BiOF (Pbcm, No. 57) by DFT-r2SCAN → mass per unit volume 9.16 g/cm^3, cohesive energy of the solid 3.95 eV atom⁻¹; vs experiment: BiOF (zavaritskite, P4/nmm): density = 9 g/cm³ (synthetic)
K2PdTeO5 (P21/m) by DFT-r2SCAN → mass per unit volume 4.95 g/cm^3, cohesive energy of the solid 3.83 eV atom⁻¹
Na2CuFe2O6 (C2) by DFT-r2SCAN → volume 11.0 Å3/atom
CuAl2-type Mn2B by r²SCAN, by a search for non-collinear orders → net magnetic moment (non-collinear calculation) 0.00 μB per formula unit